{"formula": "cubic potassium hexafluoronickelate (K₂NiF₆)", "sg": "Fm3̄m", "xc": "r2SCAN+U", "single-axis rms displacement u_rms (K, 0 K) [Å]": 0.062, "single-axis rms displacement u_rms (Ni, 0 K) [Å]": 0.043, "single-axis rms displacement u_rms (F, 0 K) [Å]": 0.069}
{"formula": "orthorhombic Rb₂Se₃", "sg": "Cmc2₁", "xc": "r2SCAN+rVV10", "single-axis rms displacement u_rms (Rb, 0 K) [Å]": 0.055, "single-axis rms displacement u_rms (Se, 0 K) [Å]": 0.052}
{"formula": "CsCl-type YbRh", "xc": "r²SCAN", "single-axis rms displacement u_rms (Yb, 0 K) [Å]": 0.033, "single-axis rms displacement u_rms (Rh, 0 K) [Å]": 0.039}
{"formula": "monoclinic Ca₂PtRhO₆", "sg": "C2/m", "xc": "r²SCAN", "single-axis rms displacement u_rms (Ca, 0 K) [Å]": 0.046, "single-axis rms displacement u_rms (Pt, 0 K) [Å]": 0.024, "single-axis rms displacement u_rms (Rh, 0 K) [Å]": 0.029, "single-axis rms displacement u_rms (O, 0 K) [Å]": 0.052}
{"formula": "orthorhombic gallium sesquisulfide (Ga₂S₃)", "sg": "Imm2", "xc": "r²SCAN", "single-axis rms displacement u_rms (Ga, 0 K) [Å]": 0.044, "single-axis rms displacement u_rms (S, 0 K) [Å]": 0.053}
{"formula": "tetragonal CsKYb₂P₂", "sg": "P4mm", "xc": "r2SCAN+rVV10", "single-axis rms displacement u_rms (Cs, 0 K) [Å]": 0.052, "single-axis rms displacement u_rms (K, 0 K) [Å]": 0.079, "single-axis rms displacement u_rms (Yb, 0 K) [Å]": 0.039, "single-axis rms displacement u_rms (P, 0 K) [Å]": 0.057}
{"formula": "rhombohedral silver(I) phosphate (Ag₃PO₄)", "sg": "R3c", "xc": "r²SCAN", "single-axis rms displacement u_rms (Ag, 0 K) [Å]": 0.052, "single-axis rms displacement u_rms (P, 0 K) [Å]": 0.046, "single-axis rms displacement u_rms (O, 0 K) [Å]": 0.066}
{"formula": "monoclinic Ho₂Te₄O₁₁", "sg": "C2/c", "xc": "r²SCAN", "single-axis rms displacement u_rms (Ho, 0 K) [Å]": 0.032, "single-axis rms displacement u_rms (Te, 0 K) [Å]": 0.034, "single-axis rms displacement u_rms (O, 0 K) [Å]": 0.060}